First-principles data

Crystal, Symmetry, Case, Method, Computed maximum bandgap in the neighbourhood of the Fermi energy [eV], Computed highest occupied to lowest unoccupied eigenvalue gap [eV]
Na₆OTe₂, "P-3m1, #164", "neutral Teᵢ defect, 27 atoms per supercell", DD-r²SCANH, 3.013, 3.013